NaH in Fm-3m, #225 by hybrid DFT (HSE06) -> calculated band gap 4.8 eV
MnZrV2O6 in P1, #1 by hybrid DFT (HSE06) -> calculated band gap 2.5 eV
CsKTcF6 in P-31c, #163 by DFT (r2SCAN) -> calculated band gap 2.9 eV
LiSb(BO3)2 in P2_1/c, #14 by hybrid DFT (HSE06) -> calculated band gap 5.5 eV